Calculated properties

Calculations on sodium tetrafluoroferrate(III) [P-3] with GGA-PBE yield a net magnetic moment μ of 0.00 μB per atom.

With r2SCAN+U, we obtain for Co5F14 (cobalt fluoride) [P-1] a calculated density of 4.08 g cm⁻³.

Calculations on LiMgMn2S4 (lithium magnesium manganese sulfide) [Pc] with r²SCAN yield a maximum on-site magnetic moment of 3.97 Bohr magnetons, a saturation magnetization of 0.61 T, a magnitude of the spin polarisation P at the Fermi energy of 100 % and an energy by which FM order is favored over the best competing order of 8.7 meV per magnetic atom.

With HSE, we obtain for HgIn2SiTe4 [I-42m] a formation energy per atom of -0.19 eV atom⁻¹.

With r2SCAN+U, we obtain for Ni2FeO6 (nickel iron oxide) [P-31m] a calculated density of 4.76 g cm⁻³.

Calculations on Np2AsTe [P4/mmm] with GGA-PBE yield a mean atomic volume of 27.8 A^3/atom.

With HSEsol, we obtain for K2TiP2 (potassium titanium phosphide) [Ibam] a theoretical lowest direct bandgap of 1.03 eV, a calculated density of 2.20 g cm⁻³ and a formation energy ΔEcp relative to the most competing phases of 21 meV per atom.

Calculations on Cs2As3 (cesium arsenide) [Fmmm] with r2SCAN+rVV10 yield a net magnetic moment μ of 0.00 μB per atom.

With HSEsol, we obtain for CsCuTe [P63/mmc] a formation energy per atom of -0.73 eV atom⁻¹.

With r2SCAN+U, we obtain for K3Mn2Pd2F12 (potassium manganese palladium fluoride) [P1] a calculated density of 3.85 g cm⁻³ and a total density of states (TDOS) at EF of 0.035 per eV per atom.

Calculations on Sr5Fe6O18 (strontium iron oxide) [Immm] with r²SCAN yield a formation energy per atom of -2.06 eV atom⁻¹.

Calculations on sodium triborate [Cc] with GGA-PBE yield a net magnetic moment μ of 0.00 μB per atom.